First-principles data

DFT-r2SCAN run on fluorite-type PtIn2, spin-paired calculation finished: formation energy per atom = -0.61 eV atom⁻¹